Calculated properties

Within transition-state theory on optB88-vdW//r2SCAN+rVV10, MoO2Cl2 adsorbed on a full inhibitor layer of (dimethylamino)dimethyl(octyl)silane (bound by SiMe2(nOct)(NMe2) → SiC12H28N* + ½ H2; 2.6 per nm²) on clean Mo(110) (in-plane cell area 1.54 nm²) (remark: not checked against measurements; the adsorbed precursor is ionized, so this holds only at about one per cell; with estimated vibrations) is found to have an Arrhenius activation energy for molecular desorption (400 °C) of 1.31 eV, a log10 of the molecular desorption rate constant in s⁻¹ at 250 °C of 3.7, a log10 of the molecular desorption rate constant in s⁻¹ at 400 °C of 6.6 and a log10 of the molecular desorption rate constant in s⁻¹ at 550 °C of 8.4.
Within transition-state theory on r2SCAN+rVV10, the reaction [C7H8N]* + MoO2Cl2 → Cl* + [C7H8N]MoO2Cl at a full inhibitor layer of p-toluidine (bound by toluidine → C7H8N* + ½ H2; 5.6 per nm²), less one molecule per cell, on clean (100) surface of TiN (1.78 nm² periodic slab, gas held at 10 Pa) (remark: not checked against measurements; from a constrained structure, not a true saddle; the top may be a constrained point on the way into the layer; with estimated vibrations) is found to have a log10 of the first-order pre-exponential factor for reaction of the adsorbed species in s⁻¹ at 400 °C of 10.9 and a log10(k/s⁻¹) from the adsorbed state at 400 °C of -3.5.
Within transition-state theory on rev-vdW-DF2//r2SCAN+rVV10, tricarbonyl(1,3-cyclohexadiene)ruthenium adsorbed on a full inhibitor layer of acetylacetone (enol) (bound by Hacac → C5H7O2* + ½ H2; 2.7 per nm²), less one molecule per cell, on clean Cu(111) (in-plane cell area 1.48 nm²) (remark: not checked against measurements; the inhibitors move aside, over an unknown barrier; with estimated vibrations) is found to have an Arrhenius activation energy for molecular desorption (250 °C) of 0.77 eV, a log10 of the molecular desorption rate constant in s⁻¹ at 150 °C of 7.9, a log10 of the molecular desorption rate constant in s⁻¹ at 250 °C of 9.7 and a log10 of the molecular desorption rate constant in s⁻¹ at 350 °C of 10.9.
The reaction SiMe3(NMe2) → SiMe3* + NMe2* (SiMe3(NMe2) = (dimethylamino)trimethylsilane) on a-Ta2O5 (4.7 OH/nm²) (1.27 nm² periodic slab, gas held at 10 Pa) was studied in transition-state theory on HSE06-D3(BJ)//r2SCAN+rVV10 (remark: r2SCAN+rVV10 missed its lab check on sticking probabilities; one patch of a glass that a learned potential made; the product can fall back, so it assumes a further step that takes 1 s; the slab has a lower form; with estimated vibrations), where its log10 of the net rate per site in s⁻¹ at 150 °C, ignoring competing reactions equals 0.5.
Within r2SCAN+rVV10, bis(ethylcyclopentadienyl)ruthenium adsorbed on a full inhibitor layer of benzoic acid (bound by PhCOOH + OH* → C7H5O2* + H2O; 3.4 per nm²) on a-SiO2 (4.1 OH/nm²) (in-plane cell area 1.45 nm²) (remark: not checked against measurements; one patch of a glass that a learned potential made; the slab has a lower form) is found to have an E_ads of the molecule (negative = bound) of -0.82 eV.
Within rev-vdW-DF2//r2SCAN+rVV10, the reaction MoO2Cl2 → MoO2Cl* + Cl* at a full inhibitor layer of butylphosphonic acid (bound by BuPO3H2 → PC4H10O3* + H*; 2.8 per nm²) on wurtzite CoO(0001) with 5.7 bridging OH per nm² (a model of cobalt's native oxide) (1.40 nm² cell) (remark: not checked against measurements; this method nearly closes the oxide's gap) is found to have an ETS relative to the separated reactants of 0.19 eV, a barrier height measured from the adsorbed state of 1.09 eV, a shift of the transition-state energy by the inhibitor, inhibited less uninhibited surface, each at its best site of 2.26 eV and an adsorbed-product state energy with respect to the isolated reactants of -0.70 eV.
The reaction Mo(PhEt)2 → Mo(PhEt)* + PhEt (Mo(PhEt)2 = bis(ethylbenzene)molybdenum) on a-HfO2 (6.7 OH/nm²) (1.19 nm² periodic slab, gas held at 10 Pa) was studied in transition-state theory on HSE06-D3(BJ)//r2SCAN+rVV10 (remark: not checked against measurements; one patch of a glass that a learned potential made; with estimated vibrations), where its Ea for desorption of the gaseous product (Arrhenius, 250 °C) equals 0.77 eV and its log10(k_des/s⁻¹) of the gaseous product at 250 °C equals 7.6.
The reaction Ge2H6 → GeH2(GeH3)* + H* (opening one of the surface's Si-Si bonds) on Si(110) covered by a monolayer of hydrogen (one atom bound to each uppermost Si) (in-plane cell area 1.25 nm²) was studied in optB88-vdW//r2SCAN+rVV10 (remark: r2SCAN+rVV10 missed its lab check on barriers; a higher saddle may lie on the way; other bonds change too), where its barrier height measured from the adsorbed state equals 2.32 eV and its ETS relative to the separated reactants equals 1.96 eV.
MoO2Br2 adsorbed on a full inhibitor layer of butanethiol (bound by BuSH → C4H9S* + ½ H2; 6.1 per nm²), less one molecule per cell, on clean W(110) (in-plane cell area 1.48 nm²) was studied in r2SCAN+rVV10 (remark: it binds more strongly between the inhibitors; the adsorbed precursor is ionized, so this holds only at about one per cell; the reference layer relaxed to a lower form), where its d_min(Mo_molecule–H_inhibitor) equals 2.87 angstrom, its precursor Mo height above the top non-hydrogen atom of the undisturbed layer equals 0.8 angstrom and its adsorbate net charge from Bader analysis equals -0.58 e.
Within transition-state theory on rev-vdW-DF2//r2SCAN+rVV10 (no better than guessing on published processes), the initial uptake of tetrakis(dimethylamido)zirconium with no inhibitor on disordered RuO2 layer on Ru(0001), with 3.8 OH per nm² (a model of ruthenium's native oxide) versus amorphous SiO2 with 4.1 OH per nm² (precursor at 10 Pa) (remark: this method missed its lab check on sticking probabilities; first steps on ideal surfaces, not a film's selectivity; one patch of a glass that a learned potential made; the slab has a lower form; this approach missed its lab check on selectivity; uptake on SiO2 may be too high; uptake on oxidised Ru may be too high) is found to have a lg of the uptake rate on surface-oxidised Ru relative to that on SiO2, at 150 °C of 0.0, a lg of the uptake rate on surface-oxidised Ru relative to that on SiO2, at 250 °C of 0.0 and a lg of the uptake rate on surface-oxidised Ru relative to that on SiO2, at 350 °C of 0.0.
The reaction [C7H7N]H* + Hf(NMe2)4 → [C7H7N]Hf(NMe2)3* + HNMe2 (Hf(NMe2)4 = tetrakis(dimethylamido)hafnium) at a full inhibitor layer of p-toluidine (bound by toluidine → C7H8N* + ½ H2; 1.9 per nm²) on clean Ru(0001) (1.57 nm² periodic slab, gas held at 10 Pa) was studied in transition-state theory on r2SCAN+rVV10 (remark: not checked against measurements; with estimated vibrations), where its log10 of the net rate per site in s⁻¹ at 150 °C, ignoring competing reactions equals -6.0, its log10 of the net rate per site in s⁻¹ at 250 °C, ignoring competing reactions equals -6.1 and its log10 of the net rate per site in s⁻¹ at 350 °C, ignoring competing reactions equals -6.2.
The reaction Ru(EtCp)2 → Ru(EtCp)* + EtCp* (with further changes of bonds; Ru(EtCp)2 = bis(ethylcyclopentadienyl)ruthenium) on Ge(100)-(2×1):H with one H per dimer atom (in-plane cell area 1.28 nm²) was studied in r2SCAN+rVV10 (remark: this method missed its lab check on barriers; a lower path may exist; other bonds change too), where its barrier height measured from the adsorbed state equals 3.20 eV and its ETS relative to the separated reactants equals 2.54 eV.